Computed values

crystal; theory; C-C distance in the transition state (breaking bond) [Å]; magnitude of the transition state's imaginary frequency (rigid slab) [cm-1]; net Bader charge on the adsorbate in the transition state [e]; zero-point correction to the forward barrier [eV]
scission of surface-bound CHCO into surface-bound CH and CO on Ir(111); rev-vdW-DF2; 1.66; 428; -0.37; -0.07
scission of surface-bound CHCC(CH)CHC into surface-bound CHCCHC and CHC on Ru(10-15); rev-vdW-DF2; 1.77; 366; -1.64; -0.07